Crystal & Space group & Case & Theory & Volume [Å³/atom] \\
\hline
TiTa2Nb3 & P4/mmm & +1.5% uniaxial strain along [110] & CHGNet 0.3.0 (machine-learned potential) & 18.2 \\